Task: estimate the r2SCAN result for Fe interstitial migration in ruthenium monosilicide (space group #221) (remark: not checked against measurements).
Answer: Em (3D) 0.21 eV and dissolution energy of Fe at the rate-limiting saddle point (reference: bulk iron) 6.57 eV

Task: estimate the RPBE on r2SCAN geometries result for a Ta-on-Zr substitution in zirconium disilicide (space group #63) (remark: not checked against measurements).
Answer: defect formation energy of dissolved Ta, chemical potentials fixed by bulk Ta and bulk Zr 1.27 eV

Q: What does BEEF-vdW on rescaled rev-vdW-DF2 geometries give for an atomic F overlayer on Rh(100) (5.2 F atoms/nm²) (remark: the same calculation in rev-vdW-DF2 missed its lab check on pure metals)?
A: The average binding energy per F with μ_F = E(HF, g) − ½ E(H2, g), negative if exothermic is -0.12 eV.

Q: What does B3LYP-D4/C-PCM give for the transition state in the aqueous oxidation of the Si-H bond of SiH(SiH3)2-H (a cluster model of silicon) by HOCl (3 further explicit waters, etchant at 1 mol/L, one-step oxidation; at this point: Si-O forms, H-O forms, Si-H breaks, O-Cl breaks and H transfer)?
A: The silicon–hydrogen separation along the bond to the leaving group is 1.572 Å, the modulus of the imaginary frequency ωi is 457 cm^-1, the incipient Si–O bond length is 1.801 Å and the ∠(incoming group···central atom–leaving group) is 63 deg.

Task: estimate the r2SCAN-D4//ωB97X-D3(BJ) result for the product complex for the gas-phase ligand-exchange reaction RuH(O)F3 + BH3 → RuH2(O)F2 + BH2F (singlet) (remark: not checked against measurements; a species has a lower, rearranged form).
Answer: relative enthalpy ΔH at 298 K (isolated reactants taken as zero) -192.4 kJ/mol

Task: estimate the HSE06 result for an O vacancy with 2 N in place of 2 O beside it near the interface of amorphous SiO2 on β-Ga2O3(-201) (1.0 Å into the β-Ga2O3 from interface 1) (remark: one site in one model; the defect moves or rebonds away from this site).
Answer: net magnetic moment (spin only) in charge state +2 2 Bohr magnetons and maximum Hirshfeld spin moment on a single atom (N), charge state +2 0.79 Bohr magnetons

Task: estimate the HSE06 ΔSCF on r2SCAN+rVV10 geometries result for a C atom (bonded to H and 2 C; one of 5 alike) of intact adsorbed aniline on bare Si0.5Ge0.5(100), with buckled dimers (p(2×2)) (coverage 0.82 per nm²) (remark: not checked against measurements; one random arrangement of the alloy; less sure, as electrons probably drifted into a level that the hole pulls down).
Answer: C 1s XPS chemical shift vs. C bonded to H and 2 C in gaseous aniline, mean of 5 such atoms 0.16 eV

Q: What does harmonic transition-state theory on rev-vdW-DF2 give for the elementary step *OH → *H + *O on the Al-terminated (10-11) surface of Ni2Al3 (remark: this method missed its lab check on barriers)?
A: The log10 of the forward rate constant in s⁻¹ at 200 °C is 5.7, the log10 of the forward rate constant in s⁻¹ at 300 °C is 6.9, the log10 of the forward rate constant in s⁻¹ at 400 °C is 7.8 and the 300 °C reverse rate constant per site at unit coverages, log10(k/s⁻¹) is -0.7.